First-principles data

| Crystal | Symmetry | System | Functional | Result |
|---|---|---|---|---|
| intermetallic AgAl(10-10) surface | P-3m1, No. 164 | 7.7 Å film | EAM (force field) | surface energy 0.97 J m-2 |
| WSeTe | P-3m1, No. 164 | sheet, 1 layer | PET-MAD-S 1.6+D3(BJ) (machine-learned potential) | cleaving energy 0.42 J m-2 |
| L12 AuCu3(111) surface | - | 8.6 Å film | PBEsol | nearest-neighbor distance averaged over all atoms 2.576 angstrom; film thickness t from the outermost nuclear positions 6.513 angstrom; shortest interatomic distance d_min 2.548 angstrom |
| tetragonal palladium(II) fluoride(001) surface | - | 8.7 Å film | SevenNet-l3i5 (machine-learned potential) | surface energy 0.49 J m-2 |